Calculated properties

HgBr (I4/mmm); optB86b-vdW; density: 7.65 g/cm³; energy above competing phases: -58 meV/atom; vs observed: density 7.51 g/cm³
Zr2Nb2MoAl (Cmcm, orthorhombic); r2SCAN; density: 7.16 g/cm³; cohesive energy: 5.78 eV/atom; states at Fermi level: 1.127 per eV per atom
NbWO4 (P21, monoclinic); r2SCAN; density: 8.24 g/cm³; energy above competing phases: 52 meV/atom; cohesive energy: 6.72 eV/atom
KTe3 (Pmmn); r²SCAN+rVV10; density: 4.79 g/cm³; cohesive energy: 2.55 eV/atom; states at Fermi level: 0.361 per eV per atom
LaRh5Pd2In9 (Amm2, orthorhombic); r2SCAN; density: 9.65 g/cm³; energy above competing phases: 56 meV/atom; cohesive energy: 4.12 eV/atom; states at Fermi level: 0.45 per eV per atom
Hg3TaOF5 (P1, triclinic); r²SCAN+rVV10; density: 7.64 g/cm³; energy above competing phases: 25 meV/atom; cohesive energy: 4.05 eV/atom
Na2In (Cmcm, orthorhombic); r²SCAN+rVV10; density: 3.33 g/cm³; cohesive energy: 1.80 eV/atom; states at Fermi level: 0.289 per eV per atom
GeIBr (F-43m, cubic); r²SCAN+rVV10; density: 4.68 g/cm³; energy above competing phases: 18 meV/atom; cohesive energy: 2.75 eV/atom
Li2Si5O11 (P21/c); r²SCAN+rVV10; density: 2.27 g/cm³; cohesive energy: 6.19 eV/atom
BaZnAsF (P4/nmm, tetragonal); r²SCAN+rVV10; density: 5.85 g/cm³; energy above competing phases: -30 meV/atom; cohesive energy: 4.11 eV/atom
LuMgCd2 (Fm-3m, cubic); r2SCAN; density: 7.97 g/cm³; energy above competing phases: -47 meV/atom; cohesive energy: 2.33 eV/atom; states at Fermi level: 0.31 per eV per atom
LiAs3O4Br2 (Pc, monoclinic); r²SCAN+rVV10; density: 4.37 g/cm³; cohesive energy: 3.77 eV/atom
half-Heusler yttrium platinum bismuthide; r²SCAN+rVV10; density: 11.01 g/cm³; energy above competing phases: -161 meV/atom; cohesive energy: 5.49 eV/atom; states at Fermi level: 0.01 per eV per atom
rutile-type iron(II) fluoride; r²SCAN+U; density: 4.24 g/cm³; energy above competing phases: -193 meV/atom; vs observed: density 4.28 g/cm³ (rutile)
BaCdGa (P-6m2, hexagonal); LDA; density: 6.38 g/cm³; states at Fermi level: 0.69 per eV per atom
CaAu3P2 (R-3m, rhombohedral); r²SCAN+rVV10; density: 8.96 g/cm³; cohesive energy: 3.94 eV/atom; states at Fermi level: 0.182 per eV per atom
α-sodium hexafluoroarsenate; r2SCAN; density: 3.21 g/cm³
ScHf3Si4 (Pm, monoclinic); r²SCAN+rVV10; density: 8.45 g/cm³; energy above competing phases: 14 meV/atom; cohesive energy: 6.31 eV/atom; states at Fermi level: 0.40 per eV per atom
Si2B3ON5 (Cm, monoclinic), spin polarization neglected; r2SCAN; density: 2.24 g/cm³; cohesive energy: 6.50 eV/atom
Li2Ca3AgSb3 (Amm2, orthorhombic); r2SCAN; density: 4.50 g/cm³; energy above competing phases: -3 meV/atom; cohesive energy: 3.23 eV/atom
Na7Pd4As (P3m1, trigonal), spin polarization neglected; r2SCAN; density: 3.68 g/cm³; cohesive energy: 2.43 eV/atom; states at Fermi level: 0.506 per eV per atom
ullmannite-type BiIrTe; r2SCAN; density: 12.40 g/cm³; energy above competing phases: -84 meV/atom; cohesive energy: 4.18 eV/atom; vs observed: BiIrTe (pyrite type, Pa-3): density 12.79 g/cm³ (298 K, X-ray density)
CsHTe (P4/nmm, tetragonal); r²SCAN+rVV10; density: 4.31 g/cm³; energy above competing phases: 55 meV/atom; cohesive energy: 2.55 eV/atom
ZrOTe (P4/nmm, tetragonal); r2SCAN; density: 6.28 g/cm³; energy above competing phases: 34 meV/atom; cohesive energy: 5.97 eV/atom